Simulation summary

compound, system, functional, remark, stable charge state across the a-InGaZnO₄ band gap [e]
C on O's site with added H near the interface of amorphous HfO2 on amorphous InGaZnO4, 3.7 Å into the amorphous InGaZnO4 from interface 2, r2SCAN, one site in one model; shallow levels aren't counted; the passivant doesn't stay bonded at the defect; includes a wider rearrangement of the stack; its depth differs with its charge, 7